DFT results

Crystal  System  Functional  Shortest H···H distance between the molecule and an inhibitor [Å]  Precursor Ru height relative to the top of the undisturbed layer (highest heavy atom) [Å]  net charge of the adsorbed molecule by Bader charge analysis [e]
bare Cu(111) slab  (2,4-dimethylpentadienyl)(ethylcyclopentadienyl)ruthenium adsorbed on a full inhibitor layer of 3-hexyne (bound by hexyne → C6H9* + ½ H2; 2.7 per nm²), 1.48 nm² cell  r2SCAN+rVV10  2.23  2.4  0.00